Simulation summary

Crystal	System	Theory	Remark	Result
the reaction Co(CH2CHCH2)* → Co* + CH2CHCH2* on Al/Co-terminated CoAl(110)	-	r²SCAN+rVV10//rev-vdW-DF2	this method puts whole depositions too far uphill; the energy of spin polarization is rev-vdW-DF2's; the program warned about an electronic state; the slab's lower magnetic state isn't used	ΔE_rxn (species adsorbed separately) 0.14 eV
the gas-phase dissociative ionization e⁻ + Zr(SiH3)Cl3 → ZrCl3 + SiH3⁺ + 2 e⁻	-	B2GP-PLYP-D3(BJ)//ωB97X-D3(BJ)	not checked against measurements	thermochemical threshold at 0 K 10.43 eV
w-CuBr with a 180° domain wall on (31-40)	at -3% biaxial strain transverse to the polar axis, IDB* domain wall, kink-to-kink distance 3½ cells, step carried by the kinks already present	r²SCAN+rVV10	not checked against measurements; the cell's two walls may interact	domain-wall energy -67.6 mJ/m²
acetone adsorbed on Si(100)-(2×1), with one OH and one H on each dimer, and every OH on the same side of the row	coverage 0.85 × 10¹⁴ cm⁻², molecular state	r²SCAN+rVV10	at best metastable, as a reacted form is lower in r2SCAN+rVV10	shortest hydrogen bond donated by surface O-H groups, H···O distance 1.78 Å; largest change in C–O bond distance upon adsorption 0.017 Å; largest change in C-C bond length on adsorption -0.015 Å
TiH(CH3)Cl2 adspecies on the Al termination of Al3Ti(110)	-	rev-vdW-DF2	-	largest C-H bond length inside the adsorbate 1.12 Å; largest Ti-Cl bond length inside the adsorbate 2.45 Å; r(Ti–H) within the adsorbate 1.86 Å
InGaZnO4 (amorphous, low density, 4.75 g/cm³)	O atom (of a hydroxyl; neighbours Zn at 2.21 Å (which has 4 O), In at 2.26 Å (6 O), In at 2.43 Å (6 O); H at 0.973 Å; 0.97 Å from the defect) at interstitial H (charge +1; as a hydroxyl; nearest metals Zn at 2.6 Å, In at 2.6 Å, In at 2.7 Å, Ga at 3.3 Å and Ga at 3.6 Å)	LAK ΔSCF on r²SCAN geometries	a learned potential made the glass; includes a lasting rearrangement of the glass; without the cell's charged background, about 0.2 eV higher per unit of positive charge	O 1s XPS binding energy shift vs. the mean over O atoms in the defect-free film 1.72 eV
a-SiO2 with a surface OH coverage of 4.1 per nm²	W(CO)6 adsorbed, supercell area of 1.45 nm²	optB88-vdW//r²SCAN+rVV10	not checked against measurements; one patch of a glass that a learned potential made; the slab has a lower form	molecular adsorption energy (negative if bound) -0.96 eV
Ta in place of one Ti atom 1.8 Å below the Si-terminated C54-TiSi2(111) surface	axes a < b < c	BEEF-vdW on rescaled rev-vdW-DF2 geometries	the same calculation in rev-vdW-DF2 missed its lab check on pure metals; the clean surface is partly reconstructed	Ta-for-Ti substitution energy vs. solid tantalum and titanium 0.40 eV; solute segregation energy (zero at the corresponding site 4.7 Å deep, negative where this site is more stable) 0.14 eV
clean (110) surface of molybdenum	C atom (in C5H5; bonded to H and 2 C, and to 2 Mo of the surface; one of 4 alike) of the adsorbed product of the step RuCp2 → Ru(C5H5)* + C5H5*, coverage = 0.89/nm2	RPBE ΔSCF on r²SCAN+rVV10 geometries	not checked against measurements; the product may have lower forms	C 1s core-level shift relative to C bonded to H, 2 C and Ru in gas-phase RuCp2 (adsorbate-free surface's work function added) -1.30 eV
Ga dangling bond (backed by three N) with added H near the interface of SiO2 on the polar faces of Al0.25Ga0.75N	0.5 Å inside Al0.25Ga0.75N from interface 1, where its (0001) metal face meets SiO2	DFT-HSE06	one site in one model; a lower structure may be missing; a nearby site is lower; a lower state of another sort isn't counted; not checked against measurements	binding energy Eb referenced to an isolated H atom, positive for a bound state, with the defect charge unchanged at +1 1.03 eV
baddeleyite-type HfO2	As_Hf defect, charge -2, spin 1/2, about C1 symmetry, nucleus: O with 3 Hf at 2.05 to 2.14 Å, 2.37 Å from the atom with the most spin	DD-PBE0 on HSE06 geometries	this charge is never the stable one	¹⁷O isotropic hyperfine coupling constant -26.2 MHz; anisotropic ¹⁷O hyperfine coupling constant b (A∥ = a + 2b) -5.27 MHz; electric quadrupole interaction constant eQV_zz/h of O-17 0.84 MHz; net unpaired spin inside the atomic Voronoi polyhedron 0.045 electrons
superlattice of alternating rutile TiO2 and SiO2 layers in the (100) orientation	stress-free stack of alternating 3- and 3-cation-plane slabs, P2/m, ideal rutile coordinate system, evaluated for one domain at 0 K and constant strain	r²SCAN+rVV10 with PBEsol's Born charges and ε∞	this method missed its lab check; undoped rutile TiO2 comes out much too soft	finite-field dielectric constant along the stacking direction between ±1 MV/cm 22.9; electric-field-induced polarisation along the stacking direction at 1 MV/cm 1.94 μC cm⁻²; energy storage density at 1 MV/cm perpendicular to the layers 0.97 J/cm³
bare W(110)	reaction Hf(MeCp)2Me(OMe) → C14H19HfO* + H* (by C-H scission; Hf(MeCp)2Me(OMe) = methoxo(methyl)bis(methylcyclopentadienyl)hafnium) at a full inhibitor layer of butylphosphonic acid (bound by BuPO3H2 → PC4H10O3* + ½ H2; 5.4 per nm²), 1.48 nm² cell	rev-vdW-DF2//r²SCAN+rVV10	not checked against measurements; from a constrained structure, not a true saddle; the inhibitors move aside, over an unknown barrier	transition-state energy relative to the separated reactants 7.92 eV; transition-state energy relative to the adsorbed state 8.47 eV; ΔETS, inhibited minus uninhibited surface, each at its best site 10.32 eV
the gas-phase dissociation GeMe(CF3) → GeMe + CF3	-	r²SCAN-D4//ωB97X-D3(BJ)	not checked against measurements	D_0 2.61 eV
gaseous cymene	10 Pa in 100 Pa of N2, cymene: p-cymene	unimolecular rate theory on ωB97M-V//PBE0-D3(BJ)	this method missed its lab check on main-group rates; faster routes may be missing	log10 of an upper bound on the total one-step unimolecular decomposition rate in s⁻¹ at 100 °C -25.9; log10 of an upper bound on the total one-step unimolecular decomposition rate in s⁻¹ at 200 °C -16.4; log10 of an upper bound on the total one-step unimolecular decomposition rate in s⁻¹ at 300 °C -10.2; log10 of an upper bound on the total one-step unimolecular decomposition rate in s⁻¹ at 400 °C -5.8; temperature at which the maximum estimate of the total one-step unimolecular dissociation rate reaches 0.01 s⁻¹ 520 °C
Ta_Hf in the TaC(001)–m-HfO2(001)–TaC(001) capacitor stack	3.3 Å from the electrode's outer plane at interface 1, in the monoclinic HfO2, at a site bonded to 1 C + 5 O, 7.5×10¹³ per cm²	DFT-PBEsol	one site in one model; the defect moves or rebonds away from this site; includes another atom's leaving its site; includes a wider rearrangement of the stack; not checked against measurements	formation energy at the electrode's Fermi level (against bcc Ta and hcp Hf) 1.99 eV